Y<sub>2</sub>Zr<sub>2</sub>PbSb (Imma); r2SCAN meta-GGA (remark: doubtful); energy of mixing from YZrPb and YZrSb in the P4/nmm structure -2.505 meV/atom